First-principles data

[PET-OMat-S (machine-learned potential)] TiIrO3 [R-3m]: minimum optical phonon frequency ω_min at the Γ point (imaginary modes negative) = -538.4 cm⁻¹
[PET-OMat-S (machine-learned potential)] Ni3Mn2 [R-3m]: minimum optical phonon frequency ω_min at the Γ point (imaginary modes negative) = 95.44 cm⁻¹
[PET-OMat-S (machine-learned potential)] PdCuMg4Ge2 [P-6m2]: minimum optical phonon frequency ω_min at the Γ point (imaginary modes negative) = 58.11 cm⁻¹
[PBEsol] AlGaPd2Co2Re2 [P-4m2]: minimum optical phonon frequency ω_min at the Γ point (imaginary modes negative) = 76.79 cm⁻¹
[PET-MAD-S 1.6 (machine-learned potential)] HgMgS2 [P3m1]: minimum optical phonon frequency ω_min at the Γ point (imaginary modes negative) = 49.37 cm⁻¹
[MACE-MPA-0 (machine-learned potential)] Lu3Si7 [Cmmm]: minimum optical phonon frequency ω_min at the Γ point (imaginary modes negative) = -99.21 cm⁻¹
[MACE-MPA-0 (machine-learned potential)] Ag6CaSb2 [P4/mmm]: minimum optical phonon frequency ω_min at the Γ point (imaginary modes negative) = 45.48 cm⁻¹
[PBEsol] SnTi2Sr2O8 [C2/m]: minimum optical phonon frequency ω_min at the Γ point (imaginary modes negative) = 38.68 cm⁻¹, mean clamped-ion dielectric constant = 4.328, n_avg (long-wavelength limit, mean over directions) = 2.080
[SevenNet-l3i5 (machine-learned potential)] Al2CoCu [P4/mmm]: minimum optical phonon frequency ω_min at the Γ point (imaginary modes negative) = 57.45 cm⁻¹
[WC] magnesium chloride, ultrathin sheet: minimum optical phonon frequency ω_min at the Γ point (imaginary modes negative) = 156.3 cm⁻¹
[PBEsol] PtCo2Nb [P4/mmm]: minimum optical phonon frequency ω_min at the Γ point (imaginary modes negative) = 130.4 cm⁻¹
[MACE-MPA-0 (machine-learned potential)] Ni5Mg [P-62m]: minimum optical phonon frequency ω_min at the Γ point (imaginary modes negative) = 124.0 cm⁻¹
[r2SCAN] GaInP2 [P3m1]: minimum optical phonon frequency ω_min at the Γ point (imaginary modes negative) = 68.98 cm⁻¹
[MACE-MPA-0 (machine-learned potential)] NiRu2 [Pnma]: minimum optical phonon frequency ω_min at the Γ point (imaginary modes negative) = 84.91 cm⁻¹
[MACE-MPA-0 (machine-learned potential)] Ga4La3 [Immm]: minimum optical phonon frequency ω_min at the Γ point (imaginary modes negative) = 49.10 cm⁻¹
[MACE-MPA-0 (machine-learned potential)] LuInOSe2 [P4/nmm]: minimum optical phonon frequency ω_min at the Γ point (imaginary modes negative) = 24.98 cm⁻¹